{"formula": "YAlCO", "sg": "P63mc", "xc": "vdW-DF2", "energy of formation [eV/atom]": -1.96}
{"formula": "rhombohedral SrLi4P2", "sg": "R-3m", "xc": "HSE", "calculated smallest direct gap [eV]": 2.473}
{"formula": "tetragonal Hg5S3Te2", "sg": "I-4m2", "xc": "r²SCAN", "density [g/cm³]": 7.607, "mean distance to the nearest neighbour [Å]": 2.660, "lattice constant a [Å]": 4.412, "lattice constant c [Å]": 30.37, "mean distance from the Hg site to its 4 nearest neighbours [Å]": 2.683}
{"formula": "hexagonal CsBC", "sg": "P63/mmc", "xc": "r²SCAN", "energy of formation [eV/atom]": 0.73}
{"formula": "rhombohedral Ga2O3", "sg": "R3m", "case": "-1.5% biaxial strain parallel to (0001), zero out-of-plane strain", "xc": "BEEF-vdW", "calculated smallest direct gap [eV]": 2.020, "lab value": "unstrained Ga2O3 (β, C2/m): smallest direct gap = 4.9 eV (ARPES)"}
{"formula": "HgGeTe", "sg": "P3m1", "xc": "optB86b-vdW", "density of states within about 0.4 eV of the Fermi level [states/eV per atom]": 0.201}
{"formula": "tetragonal Hf4PbGeAs6", "sg": "I-42m", "xc": "GGA-PBEsol", "density of states within about 0.4 eV of the Fermi level [states/eV per atom]": 0.391}
{"formula": "In5Al3Sb8", "sg": "R3m", "xc": "HSE", "calculated smallest direct gap [eV]": 0.756}
{"formula": "NiPtF6", "sg": "R-3", "xc": "optB86b-vdW", "net moment [μB/atom]": 0.25, "lab value": "saturation moment per atom = 0.136 μB (LiSbF6 type, 4.2 K, magnetization vs 1/H)"}
{"formula": "monoclinic Si2SO3", "sg": "C2", "xc": "GAM", "mean electronic relative permittivity": 2.754, "long-wavelength refractive index (mean over directions)": 1.660}
{"formula": "AlFBrI", "sg": "R3m", "xc": "RPA@r²SCAN", "energy of formation [eV/atom]": -1.39}
{"formula": "tetragonal Mg4ZnO5", "sg": "I4/mmm", "case": "pressure: 6 GPa", "xc": "rigid-ion Morse (force field)", "volume [Å³/atom]": 9.1}
{"formula": "monoclinic BiSbAlS4Cl", "sg": "Cm", "case": "using the BiSbAlS4Br cell parameters", "xc": "HSE06+D3(BJ)", "calculated smallest direct gap [eV]": 2.336}
{"formula": "rhombohedral Ba3SiSeS3O", "sg": "R3m", "xc": "r²SCAN", "energy of formation [eV/atom]": -2.16}
{"formula": "Ba2CoGa", "sg": "R3m", "case": "+1% uniaxial strain along [11-20], other dimensions held", "xc": "r²SCAN", "lowest optical phonon at the zone centre (negative if imaginary) [cm⁻¹]": 30.64}
{"formula": "trigonal FrK2F3", "sg": "P-3m1", "case": "[0001] axis strained uniaxially by +2.4%", "xc": "SG4", "static permittivity": 9.0}